First-principles data

1. Sr$_{3}$Hg$_{12}$TeS$_{14}$ [C2, no. 5]: r2SCAN+rVV10 volume 25.6 Å³ per atom
2. ZrPdAgAu [Pmn2$_{1}$, no. 31]: r2SCAN meta-GGA calculated band gap 0.00 eV